According to DFT (r2SCAN), an additional C atom in a-TaN (energetically preferred site, mean of the cells) (remark: a most stable site has a host atom moved to another place, and a lower one may have been missed; a learned potential made the glass) has a distance from C to the nearest host atom of 2.11 Å and a coordination number of C of 5.7.